Computed values

Na2LaIrO6 (P21/c) by r2SCAN → nearest-neighbour Ir–O distance 1.89 Å, nearest-neighbour La–O distance 2.34 Å, nearest-neighbour Na–O distance 2.36 Å
C16H12N4S2 (P-1) by r2SCAN+rVV10 → n(S 3p) per atom summed over filled states 4.4, sulfur 3p band centre (filled states only, valence band top at zero) -1.47 eV
Cd4ZnS5 (R3m) by r2SCAN shifted to the HSE06 gap → long-wavelength limit of the optical refractive index n∞ 2.29, ion-clamped dielectric constant 5.26, refractive index at 589 nm 2.49, long-wavelength refractive-index anisotropy 0.019, Δn(589 nm) 0.005, threshold energy for direct absorption of 1 per micrometer 2.24 eV
MgAs2 (I4122) by r2SCAN shifted to the HSE06 gap → calculated E_onset − Eg 0.29 eV, threshold energy for direct absorption of 10 per micrometer 2.53 eV, direct absorption coefficient at 589 nm 1.6 per μm, η_max of an ideal 0.5 μm thick solar cell (direct transitions only) 24.0 %